First-principles data

We ran DFT-r2SCAN on Nb₂Rh₅Pt₅ [C2/m] and found that its ε1 at 633 nm is -2.3 and its imaginary part of the dielectric constant at a wavelength of 633 nm is 41.
We ran r2SCAN+rVV10 on SrPt₂Bi₂ [P2₁/m] and found that its ε1 at 633 nm is -1.9 and its imaginary part of the dielectric constant at a wavelength of 633 nm is 12.
We ran DFT-r2SCAN on Hf₃NiIr₂ZnAl₂ [Amm2] and found that its ε1 at 633 nm is 1.8 and its imaginary part of the dielectric constant at a wavelength of 633 nm is 22.
When CeCoGa [C2/m] is calculated with DFT-r2SCAN, the ε1 at 633 nm is 7.6 and the imaginary part of the dielectric constant at a wavelength of 633 nm is 20.
When Ti₅Mn₄Ag [P4/mmm] is calculated with DFT-r2SCAN, the ε1 at 633 nm is 7.7 and the imaginary part of the dielectric constant at a wavelength of 633 nm is 23.
When TmNi4B [P6/mmm] is calculated with DFT-r2SCAN, the ε1 at 633 nm is -5.4 and the imaginary part of the dielectric constant at a wavelength of 633 nm is 26.
When Cr₂TaO₆ [P-31m] is calculated with r2SCAN+U, the ε1 at 633 nm is 5.8 and the imaginary part of the dielectric constant at a wavelength of 633 nm is 1.3.
When Sc₂CrRh₅B₂ [P4/mbm] is calculated with DFT-r2SCAN, the ε1 at 633 nm is 1.8 and the imaginary part of the dielectric constant at a wavelength of 633 nm is 23.